Calculated properties

| compound | symmetry | method | remark | alloy formation enthalpy from the R-3m parent compounds CuAlO2 and CuAlS2 [meV atom⁻¹] |
|---|---|---|---|---|
| monoclinic CuAlSO | P2/m | r2SCAN meta-GGA | doubtful: the cell and its end members may not have kept one structure | 258.1 |